Computed values

triclinic SnSi$_4$Ge$_4$C [P1] / DFT (PBEsol) / volume per atom 20 A^3/atom